Computed values

Calculations on the second transition state in the aqueous cleavage of the P-O bond of PO(OH)2-OSi(OH)3 (a cluster model of phosphosilicate glass) by HF2⁻ (3 further explicit waters, etchant at 1 mol/L, associative path; at this point: P-O breaks and 3 H transfers) with B3LYP-D4/C-PCM yield a d(P–O) for the bond to the leaving group of 2.061 Å and an imaginary frequency (absolute value) of 165 cm-1.

Calculations on gaseous PO⁺ (singlet, cation of: phosphorus monoxide) with ωB97X-D3(BJ) yield a P–O separation of 1.418 Å.

With ωB97X-D3(BJ), we obtain for gaseous POCl2 (name: dichlorooxophosphorus) a P–O separation of 1.466 Å, a center–ligand internuclear distance R(P–Cl) of 2.022 Å, a ∠Cl–P–Cl of 103 ° and a Cl–P–O angle of 115 °.